Formula	Space group	Theory	Result
Cs2Tl2MnCl6	C2/m	r2SCAN+U+rVV10	Mn local moment 4.52 μB
Dy$_2$F$_2$OSe	No. 176	r²SCAN	number of electrons in occupied 2p states per F atom 5.6; VBM-referenced center of mass of the occupied F 2p partial DOS -5.75 eV
AcLaSn$_6$	No. 123	r²SCAN	mean atomic volume 28.6 A^3/atom
CoS2	C2/m	r²SCAN	(ρλ)_max (worst transport axis) 175 ×10⁻¹⁶ Ω m²
BaZnSn2	Cmcm	r²SCAN	mean atomic volume 29.2 A^3/atom
Fr2AmF8	I4/mmm	r²SCAN	electric field gradient V$_{zz}$ at Fr 9.21 ×10²¹ V/m²; quadrupole asymmetry parameter for francium 0.00; electric field gradient V$_{zz}$ at F 13.6 ×10²¹ V/m²; quadrupole asymmetry parameter for fluorine 0.06
Al$_2$BaS$_6$Sn	No. 15	r2SCAN+rVV10	theoretical band gap 1.03 eV
As$_3$La$_4$Se	No. 47	r2SCAN+rVV10	spectral reflectance R(λ) at 450 nm 30 %; spectral reflectance R(λ) at 550 nm 31 %; spectral reflectance R(λ) at 633 nm 31 %; spectral reflectance R(λ) at 650 nm 31 %
Sc5Mg2Ir2Pd	P4/mbm	r²SCAN	electric field gradient V$_{zz}$ at Mg -0.67 ×10²¹ V/m²; quadrupole asymmetry parameter for magnesium 0.15; magnitude of the Mg quadrupole coupling constant 3.21 MHz; position of the highest-frequency peak in the magnesium NQR spectrum 0.958 MHz; electric field gradient V$_{zz}$ at Pd -2.51 ×10²¹ V/m²; quadrupole asymmetry parameter for palladium 0.00
AgAl$_9$Ga$_2$	No. 123	r²SCAN	spectral reflectance R(λ) at 450 nm 91 %; spectral reflectance R(λ) at 550 nm 92 %; spectral reflectance R(λ) at 633 nm 92 %; spectral reflectance R(λ) at 650 nm 92 %
BaAg3Ga	Imma	r²SCAN	average Bader volume of Ba 29.6 Å^3; average Bader volume of Ag 25.2 Å^3; average Bader volume of Ga 19.9 Å^3
Ca$_3$Li$_2$O$_6$Pu	No. 12	r²SCAN	E_above_hull 65 meV per atom; cohesion energy 5.41 eV/atom; D$_{calc}$ 5.11 g/cc; ΔE$_f$ with SOC -2.950 eV/atom